Calculated properties

Pt7Pd (Fm-3m) by HSE (remark: without LO-TO splitting) -> top optical phonon 215 cm⁻¹
HgZn5S3Se3 (P3m1) by Stillinger-Weber (force field) (remark: without LO-TO splitting) -> top optical phonon 452 cm⁻¹
MnIn2S2Se2 (P1) by r²SCAN (remark: without LO-TO splitting) -> top optical phonon 310 cm⁻¹
Rh4NiRuAl6 (I4/mmm) by GGA-PBEsol (remark: without LO-TO splitting) -> top optical phonon 398 cm⁻¹
Sc3Pt2Al (Immm), -3% biaxial strain in the (001) plane by MACE-MPA-0 (machine-learned potential) (remark: without LO-TO splitting) -> top optical phonon 382 cm⁻¹
WTi5 (R32), constrained to the WAl5 lattice by GGA-PBEsol (remark: without LO-TO splitting) -> top optical phonon 337 cm⁻¹
Mg2CdHgTe4 (P3m1), +2% biaxial strain in the (0001) plane by GGA-PBEsol (remark: without LO-TO splitting) -> top optical phonon 254 cm⁻¹
HfSSe (P3m1) by rVV10 (remark: without LO-TO splitting) -> top optical phonon 308 cm⁻¹